Within r2SCAN on r2SCAN+rVV10 geometries, reacted HI (split into I (on Ti) and H (on Ti)) on pristine TiN(100) (coverage 0.86 × 10¹⁴ cm⁻²) (remark: other products may be lower) is found to have a Φ_(surface+adsorbate) of 4.34 eV.
Within r2SCAN on r2SCAN+rVV10 geometries, adsorbed atomic N on adsorbate-free Pt(111) (coverage 0.94 × 10¹⁴ cm⁻²) is found to have a Φ_(surface+adsorbate) of 5.80 eV.
Within r2SCAN on r2SCAN+rVV10 geometries, the adsorbed product of the step TiCl3* → TiCl2* + Cl* (earlier: TiCl4 dissociates at its bond to Cl) on adsorbate-free Co(0001) (coverage 1.19 × 10¹⁴ cm⁻²) (remark: the product may have lower forms) is found to have a Φ_(surface+adsorbate) of 4.88 eV.
The adsorbed product of the step MoCl5 → MoCl4* + Cl* on bare Au(111) (coverage 0.86 per nm²) was studied in r2SCAN on r2SCAN+rVV10 geometries (remark: the real surface's full reconstruction is left out; the product may have lower forms), where its Φ_(surface+adsorbate) equals 5.86 eV.